DFT results

When orthorhombic AgYBaSe3 [Cmcm, orthorhombic] is calculated with HSE06, the calculated minimum direct energy gap is 2.38 eV.